Computed values

vdW-DF2 predicts that Sr2Bi2O2Te3 (space group C2/m) (remark: doubtful: it includes the strain energy of another functional's geometry) has an energy of formation of -1.47 eV per atom.

DFT-r2SCAN gives the point defect Cu_Ge in pyrochlore indium digermanate (1-in-8 replacement) a lattice constant a of 9.742 Å, a mean distance from the doped site to its 6 nearest neighbours of 1.924 Å and a change in volume per atom of 0.108 %.

r2SCAN+SOC gives the point defect Ti_Nb in Nb2PdSi2 (space group P4/mbm) (1-in-12 replacement) a density of states within about 0.4 eV of the Fermi level of 0.525 states/eV per atom.

PET-MAD-S 1.6 (machine-learned potential) predicts that ordered In0.2Al0.8Sb (space group I-4m2) (remark: without LO-TO splitting) has a top optical phonon of 327 cm⁻¹.